| Formula | Functional | Remark | Segregation energy, E_seg, with respect to the most stable bulk site in Ru (negative for attraction) [eV] |
|---|---|---|---|
| Mo diffusion along the Σ13 (31-40)[0001] symmetric tilt grain boundary in hcp Ru | r2SCAN meta-GGA | this method missed its lab check | -0.38 |